gaseous NbF2Cl⁺, doublet, cation of: chlorodifluoroniobium by ωB97X-D3(BJ) -> harm. freq. (mode 1/6, ascending) 69 cm-1, harm. freq. (mode 2/6, ascending) 144 cm-1, harm. freq. (mode 3/6, ascending) 180 cm-1, harm. freq. (mode 4/6, ascending) 512 cm-1, harm. freq. (mode 5/6, ascending) 783 cm-1, harm. freq. (mode 6/6, ascending) 805 cm-1
an adlayer of C2H5 on Mo(110), 1.12 nm² cell by rev-vdW-DF2 -> electron work function at a surface coverage of 6.2 nm⁻² 3.20 eV, average net Bader charge on each adsorbate at 6.2 nm^-2 -0.51 e, electron work function at a surface coverage of 8.0 nm⁻² 3.19 eV, average net Bader charge on each adsorbate at 8.0 nm^-2 -0.49 e, electron work function at a surface coverage of 8.9 nm⁻² 3.30 eV, average net Bader charge on each adsorbate at 8.9 nm^-2 -0.47 e
reaction H$_2$O + GeH(SiH$_3$)$_3$ → GeH(OH)(SiH$_3$)$_2$ + SiH$_4$ in aqueous solution, undissociated molecules at 1 mol/L in pure water, no explicit solvent by r2SCAN-D4/SMD//B3LYP-D4 (remark: checked against only a few measurements) -> ΔG$_{rxn}$ at 25 °C 10.5 kJ/mol
rock-salt TiC in Fm$\bar{3}$m, no. 225 by HSE (remark: not checked against measurements) -> ballistic conductance per unit area across the (001) plane 0.298 ×10¹⁵ S/m², ballistic conductance per unit area across the (110) plane 0.315 ×10¹⁵ S/m², ballistic conductance per unit area across the (111) plane 0.328 ×10¹⁵ S/m², direction-averaged specific Sharvin conductance 0.318 ×10¹⁵ S/m²
low-density a-InGaZnO$_4$ model with ρ = 4.75 g·cm⁻³, O atom (of a hydroxyl; neighbours Zn at 2.02 Å (which has 4 O), Zn at 2.12 Å (4 O), In at 2.15 Å (5 O); H at 0.978 Å; 0.98 Å from the defect) at interstitial H (charge +1; as a hydroxyl; nearest metals Zn at 2.3 Å, Zn at 2.4 Å, In at 2.6 Å, Zn at 2.7 Å and Ga at 2.9 Å), 1 eV broadening, energy scale calibrated to ZnO's measured peak by r2SCAN with a full core hole (remark: not checked against measurements; a learned potential made the glass) -> O K-edge σ$_{abs}$ at peak 1 of 3 1.47 Mb, cross section at the 2nd of 3 maxima in the O K-edge NEXAFS 1.08 Mb, peak absorption cross section σ$_{peak}$ at the oxygen K edge (3rd peak out of 3) 0.46 Mb
Si(100)-(2×1), with one H on each dimer atom, etch step (*O)2(*SiH)SiF + HF(g) + H2O(g) → (*O)(*SiH)SiF2 + *OH + H2O(g) (HF breaking the Si-O back bond, with H2O as the proton's relay; O inserted in two of its back bonds), 1.18 nm² cell by HSE06-D3(BJ)//r2SCAN+rVV10 (remark: its k-points omit Γ, so the gap may be too wide) -> theoretical E$_g$ of the thin slab before reaction, surface states included 2.24 eV, energy of the highest occupied state of the initial slab, referenced to vacuum -5.83 eV, E$_{LUMO}$ − E$_{vac}$ of the slab before reaction -3.59 eV, theoretical post-step slab gap (thin slab, incl. surface states, free of gaseous products) 2.28 eV, E$_{HOMO}$ − E$_{vac}$ of the slab (after the step, any gaseous product desorbed) -5.73 eV, lowest unoccupied orbital energy ε$_{LUMO}$ of the slab relative to E$_{vac}$ (post-step, any volatile product removed) -3.45 eV
amorphous SiO$_2$ surface bearing 4.1 OH groups per nm², tris(acetylacetonato)ruthenium adsorbed on a full inhibitor layer of acetic acid (bound by AcOH + OH* → C2H3O2* + H2O; 3.4 per nm²), 1.45 nm² cell by r2SCAN+rVV10 (remark: not checked against measurements; crowded by its periodic images; one patch of a glass that a learned potential made; the slab has a lower form) -> adsorption energy for molecular (undissociated) adsorption, negative if favourable -1.28 eV
bixbyite In$_2$O$_3$ in Ia$\bar{3}$, no. 206, $\mathrm{N_{O}}$, neutral, 1 unpaired electron by r²SCAN -> off-center displacement of N 0.15 Å
zinc-blende Ge$_{0.5}$Si$_{0.5}$ in F$\bar{4}$3m, no. 216, $\mathrm{S_{Ge}}$, with the pure elements as reservoirs by rev-vdW-DF2 with HSE06 band edges (remark: not checked against measurements) -> E$_{form}$ (E$_F$ at midgap) 1.38 eV, preferred defect charge q with the electron chemical potential at mid-gap 1 e
gas-phase dissociation SnCl3(OPh)⁻ → SnCl3⁻ + OPh by ωB97M-V//ωB97X-D3(BJ) (remark: not checked against measurements) -> dissociation energy at 0 K 0.68 eV
hexagonal Ru in P6$_3$/mmc, no. 194, Ru-site Cu at the energy barrier top for 1/3[$\bar{1}$2$\bar{1}$0] shear on (10$\bar{1}$0) by r²SCAN -> copper Bader net charge at the nearest site to the fault plane 0.08 e, nearest-neighbour distance of Cu at the site closest to the fault plane 2.552 Å, Q$_{Bader}$(Cu), far from the fault 0.06 e, distance between Cu and its closest neighboring atom, far from the fault 2.647 Å, relaxation volume far from the fault -1.2 Å3
amorphous HfO$_2$ bearing 6.7 OH groups per square nanometer, N atom (bonded to N and C, and to Hf of the surface) of intact adsorbed benzotriazole, coverage 0.84 per nm² by HSE06 ΔSCF on r2SCAN+rVV10 geometries (remark: not checked against measurements; one small patch, and a learned potential made the glass) -> core-level N 1s binding-energy shift (relative to N bonded to N and C in gaseous benzotriazole) -0.55 eV
a-SiCN:H (21 at.% H, Si$_{46}$N$_{32}$C$_{26}$H$_{28}$), one NO molecule, at one cell's lowest site, centred 2.16 Å from the nearest atom of the undisturbed glass, closest contact O to H 2.21 Å, at rest by r2SCAN+rVV10 (remark: the glass is a bond-switching model; the search can miss sites where the gas takes an electron or reacts; for the intact gas, which may also react with the glass) -> molecular Bader charge -0.14 e, ratio of the molecule's spin magnetic moment to its gas-phase value 0.97, molecular bond length 1.174 Å, displacement of the most displaced atom of the amorphous host 0.17 Å, E$_{strain}$ (glass) 0.03 eV
the 180° domain wall on (21-30) in wurtzite GaN, an IDB* with a kink every 2½ cells, whose step moves those kinks, at +3% biaxial strain across the polar axis by HSE06 on r2SCAN+rVV10 geometries (remark: not checked against measurements; small changes of the gap are unreliable) -> theoretical band gap E$_g$ (of a single domain, on the supercell's k-mesh) 2.80 eV, theoretical band gap E$_g$ (with the walls, on the supercell's k-mesh) 2.77 eV, E$_{VBM}$ − E$_{VBM}$(single domain) 0.03 eV, CBM shift with respect to the single domain 0.01 eV
isolated H⁰–W⁰ atom pair, lowest electronic state found, spin-unrestricted by scalar-relativistic LDA (remark: unlike r2SCAN's) -> number of spin-up minus spin-down electrons with the atoms 0.6 Å apart 3, number of spin-up minus spin-down electrons with the atoms 0.7 Å apart 3, number of spin-up minus spin-down electrons with the atoms 0.8 Å apart 3
V_O with added N near the a-HfO$_2$/a-InGa$_3$Zn$_2$O$_8$ interface, 2.0 Å into the amorphous HfO2 from interface 1 by HSE (remark: one site in one model) -> total spin moment in charge state +1 0.00 μ_B, distance from the N atom to its nearest bonded neighbor, O, in the +1 charge state 1.492 Å, IAO atomic charge of N for the defect in charge state +1 -0.71 e
wurtzite ZnO, $\mathrm{V_{Zn}}$-$\mathrm{Ga_{Zn}}$ complex, charge +1, spin 1, about Cs symmetry, nucleus: Ga with 4 O at 1.81 to 1.90 Å, part of the defect, 4.77 Å from the atom with the most spin by HSE (remark: the isotropic part lacks core polarization) -> isotropic hf interaction constant a of ⁶⁹Ga -1.35 MHz, anisotropic part (A∥ − a$_{iso}$)/2 of the ⁶⁹Ga hyperfine interaction 0.14 MHz
clean (0001)-oriented α-Al$_2$O$_3$ surface, Al atom (bonded to O and 2 C, and to 3 O of the surface) of intact adsorbed AlMe2(OiPr), coverage 0.73 per nm² by r2SCAN+rVV10 (remark: at best metastable, as a reacted form is lower) -> Al–O bond length 1.91 Å, shortest Al-C bond distance 2.22 Å, longest Al–C bond length 2.24 Å, shortest adsorbate–surface Al–O distance 1.90 Å, longest Al–O bond length to the surface 1.93 Å, Δz above the uppermost heavy atom of the adsorbate-free surface 1.1 Å
gas-phase reaction Al(CH3O)(CH3)2 → Al(CH3O) + C2H6 by CCSD(T)//PBE0-D3(BJ) (remark: not checked against measurements) -> enthalpy change for the reaction at 298 K 104.0 kJ/mol
the gas-phase dissociation YOCl → YCl + O by ωB97M-V//ωB97X-D3(BJ) (remark: not checked against measurements) -> bond dissociation energy at 0 K 6.49 eV
Pt(MeCp)Me3 adsorbed on bare NiSi(010), in the setting Pnma, whose b is the shortest axis, coverage 0.89 per nm², intact by rev-vdW-DF2 (remark: may include a relaxation of the slab itself; partly dissociated, with a bond stretched by over 18%; the thin slab distorts; the surface is metastable, as it has a lower form; at best metastable, as a reacted form is lower in r2SCAN+rVV10) -> closest bonding distance of adsorbate Pt to surface Si 2.49 Å
gaseous Hf(NHMe)4, name: tetrakis(methylamido)hafnium by ωB97M-V//ωB97X-D3(BJ) -> N 2p character of the orbital vacated on vertical ionization 80 %, H 1s character of the orbital vacated on vertical ionization 10 %, Hf 5d character of the orbital vacated on vertical ionization 6 %, r$_{rms}$ (ionized orbital, vertical ionization) 1.9 Å
Li/B co-substituted wurtzite ZnO with cation-site fractions of 8.33% Li and 8.33% B, stress-free, one quasi-random Zn40Li4B4O48 cell by r2SCAN+rVV10 -> mean Z*$_⊥$(O), perpendicular to c -1.97 e, mean c-axis Born effective charge of O -2.08 e
orthorhombic YF$_3$ in Pnma, no. 62, $\mathrm{Ge_{Y}}$ by DD-RSH-CAM (remark: this method missed its lab check on levels) -> emission FWHM at room temperature for hole capture in charge state -2 0.84 eV
asymmetric 48.9° grain boundary (1 -4 0)/(-10 -2 7) (Σ51) in bcc W by r2SCAN + Landauer transport (remark: this method missed its lab check) -> area-specific resistance 1.66 fΩ m², average reflection probability R for electrons incident from the (1 $\bar{4}$ 0) grain 59.8 %, average reflection probability R for electrons incident from the ($\bar{1}$0 $\bar{2}$ 7) grain 57.3 %, Landauer conductance per unit area 0.3517 ×10¹⁵ S/m²
amorphous In-Ga oxide (In:Ga = 1:1), O atom (bonded to 1 In and 2 Ga at 1.85 to 2.15 Å), defect-free, quenched sample 3 by r2SCAN with semicore states (remark: such values missed their lab check; a learned potential made the glass) -> ¹⁷O QCC (C_Q) 4.08 MHz
dissociative ionization of gaseous SnF$_2$Br into SnFBr + F⁺ + 2 e⁻ by electron impact by CCSD(T)//ωB97X-D3(BJ) (remark: not checked against measurements) -> thermodynamic threshold energy at 0 K 20.14 eV
hafnon (HfSiO$_4$), $\mathrm{Sn_{i}}$ migration, path: the lowest for long-range travel along one line, charge +4 by HSE (remark: a rival form or path lies close; not checked against measurements) -> pressure derivative of the migration barrier, dE_m/dP 1.2 Å3, dE_m/dε for in-plane biaxial strain, (001) plane (ε > 0 in tension) -187 meV/%, min. dE_m/dε over orientations (uniaxial stress ∥ [100], tensile ε > 0) -157 meV/%, max. dE_m/dε over orientations (uniaxial stress ∥ [100], tensile ε > 0) -21 meV/%
fragmentation of surface-bound SiCl into adsorbed Cl and Si atoms on the Si-terminated (011) facet of PtSi (Miller indices for b < a < c) by r2SCAN+rVV10//rev-vdW-DF2 (remark: the same calculation in rev-vdW-DF2 missed its lab check) -> reaction barrier measured from the adsorbed reactant 0.43 eV
SiI$_3$ on Si-terminated Mo$_5$Si$_3$(110) by RPBE//rev-vdW-DF2 (remark: the same calculation in rev-vdW-DF2 missed its lab check; some starts fell apart, so it may be short-lived) -> formation energy relative to HI(g), SiH$_4$(g) and H$_2$(g) -2.12 eV
thermal ALD of MoSi2 on Si-terminated tetragonal MoSi2(112) from MoH2Cp2, then SiH3Cl, doses: 10 Pa for 2 s then 100 Pa for 10 s, with 5 s purges by a mean-field microkinetic model on rev-vdW-DF2 (worse than guessing on published processes) (remark: this model missed its lab check; growth from the precursor alone may be false; the model has no sink for the precursor's carbon, so any that stays limits growth; some by-products' volatility is assumed; saturation is unsure, as dense layers rebuild the surface; no growth of MoSi2, with solid SiC favoured; that may be false, as this functional puts deposition too far uphill) -> net GPC (Mo, 400 °C) 0.00 atoms/nm², net GPC (Si, 400 °C) 0.00 atoms/nm²
EtSH adsorbed on bare β-Si3N4(0001), coverage 0.67 per nm², reacted: split into C2H5S (on N and Si) and H (on Si), 1 S-H bond opened by rev-vdW-DF2//r2SCAN+rVV10 (remark: not checked against measurements; the surface is metastable, as it has a lower form; other products may be lower) -> E$_{ads}$ for reactive adsorption from the gas phase (negative if exothermic) -3.15 eV